Simulation summary

r²SCAN+rVV10 predicts that Sr2AlSi (R3m, #160) has a maximum magnetic moment on an individual atom of 0.07 Bohr magnetons, a μ_0M_s of 0.06 T and an absolute value of the spin polarization at E_F of 12 %.
r²SCAN predicts that Mo7MnGe8Si8 (I4mm, #107) has a maximum magnetic moment on an individual atom of 1.74 Bohr magnetons, a μ_0M_s of 0.04 T, an absolute value of the spin polarization at E_F of 19 % and an energy advantage of parallel spin alignment over the best alternative arrangement of 31 meV per magnetic atom.
HSE predicts that Ni2CuGe3 (P63/mcm) has a maximum magnetic moment on an individual atom of 0.18 Bohr magnetons and a μ_0M_s of 0.06 T.
r²SCAN predicts that EuAg23MgRh7F48 (P1, #1) (remark: the magnetic order is undecided) has a maximum magnetic moment on an individual atom of 6.43 Bohr magnetons, a μ_0M_s of 0.07 T, an absolute value of the spin polarization at E_F of 71 % and an energy advantage of parallel spin alignment over the best alternative arrangement of 0.0 meV per magnetic atom.
r²SCAN predicts that Y24FeSi7 (Pm) has a maximum magnetic moment on an individual atom of 2.40 Bohr magnetons, a μ_0M_s of 0.11 T and an absolute value of the spin polarization at E_F of 11 %.
As measured, MnAl (L1_0, P4/mmm) has a saturation magnetisation of 0.704 T. As measured, MnAl (τ, P4/mmm) has an ordered moment of 1.94 μB (for Mn). r²SCAN predicts that tau-MnAl (P4/mmm) has a maximum magnetic moment on an individual atom of 3.16 Bohr magnetons, a μ_0M_s of 0.00 T, an absolute value of the spin polarization at E_F of 0.00 % and an energy advantage of parallel spin alignment over the best alternative arrangement of -48 meV per magnetic atom.
r²SCAN predicts that Ta2FeNiGe2 (Pmn2_1, #31) has a maximum magnetic moment on an individual atom of 2.10 Bohr magnetons, a μ_0M_s of 0.00 T, an absolute value of the spin polarization at E_F of 0.00 % and an energy advantage of parallel spin alignment over the best alternative arrangement of -41 meV per magnetic atom.
r²SCAN gives La4FeIr5 (Pbam, #55) a maximum magnetic moment on an individual atom of 2.97 Bohr magnetons, a μ_0M_s of 0.00 T, an absolute value of the spin polarization at E_F of 0.00 % and an energy advantage of parallel spin alignment over the best alternative arrangement of -26 meV per magnetic atom.
r²SCAN gives Ba3InO (Imma) (remark: the magnetic order is undecided) a maximum magnetic moment on an individual atom of 0.24 Bohr magnetons, a μ_0M_s of 0.05 T, an absolute value of the spin polarization at E_F of 40 % and an energy advantage of parallel spin alignment over the best alternative arrangement of 1 meV per magnetic atom.
r²SCAN+U gives Cs16Li16Co7BO32 (P1) (remark: the magnetic order is undecided) a maximum magnetic moment on an individual atom of 2.96 Bohr magnetons, a μ_0M_s of 0.04 T and an energy advantage of parallel spin alignment over the best alternative arrangement of -5 meV per magnetic atom.
r²SCAN predicts that CoIr2B2 (R-3m, #166) has a maximum magnetic moment on an individual atom of 1.19 Bohr magnetons, a μ_0M_s of 0.26 T, an absolute value of the spin polarization at E_F of 37 % and an energy advantage of parallel spin alignment over the best alternative arrangement of 27.6 meV per magnetic atom.
r²SCAN+rVV10 gives Ni3Al2Se6 (P-3m1, #164) (remark: the magnetic order is undecided) a maximum magnetic moment on an individual atom of 1.28 Bohr magnetons and a μ_0M_s of 0.11 T.